DFT results

CrAgTe₂ (R3̄m) by MACE-MPA-0 (machine-learned potential) -> lowest zone-center optical phonon frequency (negative if imaginary) 46.35 cm^-1
InZnSr₃ (Cmcm) by PET-OMat-S (machine-learned potential) -> lowest zone-center optical phonon frequency (negative if imaginary) 40.93 cm^-1
Hf5NbRh4 (P4/mmm) by MACE-MPA-0 (machine-learned potential) -> lowest zone-center optical phonon frequency (negative if imaginary) 36.17 cm^-1
AlPt₂Ba₂ (R3̄m) by DFT (PBEsol) -> lowest zone-center optical phonon frequency (negative if imaginary) 48.80 cm^-1
Zn₆Cu₅Pt (Immm) by DFT (PBEsol) -> lowest zone-center optical phonon frequency (negative if imaginary) 66.04 cm^-1
TiAgAl2 (P4mm) by PET-OMat-S (machine-learned potential) -> lowest zone-center optical phonon frequency (negative if imaginary) 111.3 cm^-1
Pt₄Rh₅Fe (P4/mmm) by DFT (PBEsol) (remark: not the ground state) -> lowest zone-center optical phonon frequency (negative if imaginary) 48.89 cm^-1
Bi₂Sb₂S₃Te₃ (P2/m) by rVV10 -> lowest zone-center optical phonon frequency (negative if imaginary) 19.83 cm^-1
PdHf₂Si₂ (C2/m) by DFT (PBEsol) -> lowest zone-center optical phonon frequency (negative if imaginary) 91.93 cm^-1
ScZr3Ru4 (R-3m) by MACE-MPA-0 (machine-learned potential) -> lowest zone-center optical phonon frequency (negative if imaginary) 129.3 cm^-1
Cd₂MgSSe₂ (P3m1) by DFT (PBEsol) -> lowest zone-center optical phonon frequency (negative if imaginary) 54.95 cm^-1
NbFr₂SeBr₅ (I4mm) by DFT (PBEsol) -> lowest zone-center optical phonon frequency (negative if imaginary) 34.70 cm^-1
Au₄TiMg (Cmmm) by MACE-MPA-0 (machine-learned potential) -> lowest zone-center optical phonon frequency (negative if imaginary) 36.09 cm^-1
IrLiCs₂Br₆ (P3̄m1) by DFT (PBEsol) -> lowest zone-center optical phonon frequency (negative if imaginary) 39.14 cm^-1, average high-frequency dielectric constant 3.710, direction-averaged n(0) 1.926
Ga₄Co₅Ge (P4/mmm) by MACE-MPA-0 (machine-learned potential) -> lowest zone-center optical phonon frequency (negative if imaginary) 68.58 cm^-1
CuPtCo (P4mm) by SevenNet-0 (machine-learned potential) -> lowest zone-center optical phonon frequency (negative if imaginary) 53.86 cm^-1